Computed values

V11FeB8 [P2/m] by r2SCAN => elastic constant (C44) 233 GPa, elastic constant (C55) 203 GPa, elastic constant (C66) 232 GPa, elastic constant (C15) 12.2 GPa, elastic constant (C25) -0.6 GPa, elastic constant (C35) -12.5 GPa
Tm4Ni2InGe4 [C2/m] by r2SCAN => elastic constant (C46) 6.3 GPa